With DD-PBE0 on HSE06 geometries, we obtain for the complex formed by Al-site C and Al-site Si (C(Al)–Si(Al)) in alpha-Al2O3 (charge +1, spin 1/2, about C3 symmetry, nucleus: Al with 6 O at 1.84 to 1.97 Å, 2.84 Å from the atom with the most spin, mean of 3 alike) (remark: the isotropic part lacks core polarization) an isotropic component of the aluminum-27 hyperfine interaction of 2.41 MHz and an axial part b of the aluminum-27 hyperfine interaction (A∥ = A_iso + 2b) of 0.96 MHz.